DFT results

We ran HSE03 on Hf2ZrTiO8 in P1 (remark: doubtful: it includes the strain energy of another functional's geometry) and found that its mixing enthalpy with respect to Pc HfZrO4 and Pc HfTiO4 is 12.26 meV per atom.